Simulation summary

Crystal; Space group; System; measured; Theory; Remark; Result
RaSSrTe; P21/m; ordered, space group Pm, 50% unlike pairs; -; HSE; -; theoretical band gap 2.46 eV
chalcopyrite CuTe2Tl; -; under +3.38% shear between [100] and [001]; -; TM; -; density of states within about 0.2 eV of the Fermi level 0.109 states/eV per atom
C8H18N4O6; P21/c; at p = 2 GPa; -; N12; doubtful: the result may have an error that comes from the set-up or the analysis; mean electron effective mass 6.55 electron masses
NaCl-type gallium telluride; -; -0.75% uniaxial strain parallel to [001]; unstrained GaTe (layered, C2/m): band gap 1.8 eV (0 K); OFR2; -; theoretical band gap 0.00 eV